Formula & Method & Remark & Thermodynamic threshold energy at 0 K [eV] \\
\hline
gas-phase dissociative ionization e⁻ + ZnMeCl → ZnCl⁺ + CH3 + 2 e⁻ & ωB97M-V//ωB97X-D3(BJ) & not checked against measurements & 12.10 \\
O-atom loss on electron ionization of gaseous WO₂H₂ (products: W(O)H₂⁺ + O + 2 e⁻) & B2GP-PLYP-D3(BJ)//ωB97X-D3(BJ) & not checked against measurements & 15.93 \\
gas-phase dissociative ionization e⁻ + Ir(MeCp) → Ir + MeCp⁺ + 2 e⁻ & CCSD(T)//ωB97X-D3(BJ) & not checked against measurements; includes a large, rough spin-orbit shift; a ground state's spin is unsure & 11.09 \\
ionizing collision of an electron with a free SeO$_{2}$F$_{2}$ molecule producing SeO$_{2}$F + F⁺ + 2e & ωB97M-V//ωB97X-D3(BJ) & not checked against measurements & 20.78 \\